Q: What does r²SCAN-D4/SMD//B3LYP-D4 with no outer waters give for Ti(OH)$_{4}$(H$_{2}$O)$_{2}$ + C$_{4}$H$_{6}$O$_{6}$ = Ti(C$_{4}$H$_{4}$O$_{6}$)(OH)$_{2}$(H$_{2}$O)$_{2}$ + 2 H$_{2}$O (aqueous) (ligand, in any protonation state: L-tartrate) (remark: not checked against measurements, and ωB97M-V/SMD's mean absolute error on binding constants is 8.1 log units)?
A: The log10 of the equilibrium constant at 25 °C is 10.9.